1. normal Si-Si bond near the interface between SiO<sub>2</sub> and Si<sub>0.75</sub>Ge<sub>0.25</sub>(001) strained to the Si lattice constant, 1.5 Å into the Si0.75Ge0.25 from interface 1, total charge 0, reaction: Si-Si + H2 → Si-H + H-Si: r²SCAN + harmonic transition-state theory (remark: one path at one site in one model; only H's modes are counted; no tunnelling; not checked against measurements) forward H/D kinetic isotope effect at 125 °C 3.3, forward H/D kinetic isotope effect at 400 °C 2.3, factor by which the reverse reaction is faster with hydrogen than with deuterium at 125 °C 4.3, factor by which the reverse reaction is faster with hydrogen than with deuterium at 400 °C 2.3